2H-WTe2 (space group P6_3/mmc) | rev-vdW-DF2 | density: 9.54 g/cm³ | energy above competing phases: 25 meV/atom; vs measured: WTe2 (orthorhombic, Pmn21): density = 9.43 g/cm³ (298 K)
Ti2Fe2Ir2ZnSi (space group R-3m) | r2SCAN | density: 11.13 g/cm³ | energy above competing phases: 56 meV/atom | cohesive energy: 5.48 eV/atom
CsFeO2 (space group I-42d) | r2SCAN+U | density: 4.94 g/cm³
Li2LuScCO2 (space group P2_1/m) | r2SCAN | density: 6.00 g/cm³ | energy above competing phases: 29 meV/atom | cohesive energy: 5.55 eV/atom